{"formula": "a-SiO2 with a surface OH coverage of 4.1 per nm²", "case": "H2O adsorbed on a full inhibitor layer of (dimethylamino)trimethylsilane (bound by SiMe3(NMe2) + H* → SiC3H9* + C2H7N; 2.8 per nm²), 1.45 nm² cell", "xc": "transition-state theory on optB88-vdW//r²SCAN+rVV10", "remark": "r2SCAN+rVV10 missed its lab check on layers' densities and losses; one patch of a glass that a learned potential made; the slab has a lower form", "Arrhenius activation energy of molecular desorption (250 °C) [eV]": 0.46, "log10 of the rate constant of molecular desorption in s⁻¹ (150 °C)": 9.8, "log10 of the rate constant of molecular desorption in s⁻¹ (250 °C)": 10.9, "log10 of the rate constant of molecular desorption in s⁻¹ (350 °C)": 11.6, "log10 of the rate constant of molecular desorption in s⁻¹ (450 °C)": 12.1}
{"formula": "β-Si3N4(0001) with 6.0 OH and 6.0 NH per nm²", "case": "tricarbonyl(cycloheptatriene)molybdenum adsorbed, 1.50 nm² cell", "xc": "transition-state theory on r²SCAN+rVV10", "remark": "not checked against measurements; the slab has a lower form", "Arrhenius activation energy of molecular desorption (250 °C) [eV]": 0.71, "log10 of the prefactor of molecular desorption in s⁻¹ (250 °C)": 18.1, "log10 of the rate constant of molecular desorption in s⁻¹ (150 °C)": 9.6, "log10 of the rate constant of molecular desorption in s⁻¹ (250 °C)": 11.2, "log10 of the rate constant of molecular desorption in s⁻¹ (350 °C)": 12.3, "log10 of the rate constant of molecular desorption in s⁻¹ (450 °C)": 13.1}
{"formula": "clean W(110)", "case": "MoCl5 adsorbed on a full inhibitor layer of iodoethane (bound by EtI → C2H4* + I* + ½ H2; 2.7 per nm²), less one molecule per cell,, 1.48 nm² cell", "xc": "transition-state theory on r²SCAN+rVV10", "remark": "not checked against measurements; the inhibitors move aside, over an unknown barrier; the reference layer relaxed to a lower form; with estimated vibrations", "Arrhenius activation energy of molecular desorption (400 °C) [eV]": 5.78, "log10 of the prefactor of molecular desorption in s⁻¹ (400 °C)": 18.7, "log10 of the rate constant of molecular desorption in s⁻¹ (250 °C)": -37.0, "log10 of the rate constant of molecular desorption in s⁻¹ (400 °C)": -24.6, "log10 of the rate constant of molecular desorption in s⁻¹ (550 °C)": -16.7}
{"formula": "amorphous HfO2 with 6.7 OH per nm²", "case": "bis(ethylcyclopentadienyl)ruthenium adsorbed on a full inhibitor layer of butanethiol (bound by BuSH + OH* → C4H9S* + H2O; 3.3 per nm²), less one molecule per cell,, 1.19 nm² cell", "xc": "transition-state theory on rev-vdW-DF2//r²SCAN+rVV10", "remark": "not checked against measurements; one patch of a glass that a learned potential made; with estimated vibrations", "Arrhenius activation energy of molecular desorption (250 °C) [eV]": 0.88, "log10 of the rate constant of molecular desorption in s⁻¹ (150 °C)": 7.7, "log10 of the rate constant of molecular desorption in s⁻¹ (250 °C)": 9.7, "log10 of the rate constant of molecular desorption in s⁻¹ (350 °C)": 11.1}
{"formula": "clean Ru(0001)", "case": "(cyclopentadienyl)trimethoxohafnium adsorbed on a full inhibitor layer of acetylacetone (enol) (bound by Hacac → C5H7O2* + ½ H2; 2.5 per nm²), 1.57 nm² cell", "xc": "transition-state theory on rev-vdW-DF2//r²SCAN+rVV10", "remark": "not checked against measurements; with estimated vibrations", "Arrhenius activation energy of molecular desorption (250 °C) [eV]": 0.63, "log10 of the rate constant of molecular desorption in s⁻¹ (150 °C)": 10.7, "log10 of the rate constant of molecular desorption in s⁻¹ (250 °C)": 12.2}
{"formula": "a-Al2O3 with a surface OH coverage of 7.2 per nm²", "case": "Mo(CO)6 adsorbed on a full inhibitor layer of isopropanol (bound by iPrOH + OH* → C3H7O* + H2O; 3.6 per nm²), less one molecule per cell,, 1.11 nm² cell", "xc": "transition-state theory on optB88-vdW//r²SCAN+rVV10", "remark": "not checked against measurements; one patch of a glass that a learned potential made; the slab has a lower form; with estimated vibrations", "Arrhenius activation energy of molecular desorption (250 °C) [eV]": 0.72, "log10 of the rate constant of molecular desorption in s⁻¹ (150 °C)": 7.8, "log10 of the rate constant of molecular desorption in s⁻¹ (250 °C)": 9.4, "log10 of the rate constant of molecular desorption in s⁻¹ (350 °C)": 10.6}